DFT results

InGaSe2, neutral Ga vacancy in a sheet, 48-atom cell
functional: HSE03
ionization energy: 5.7 eV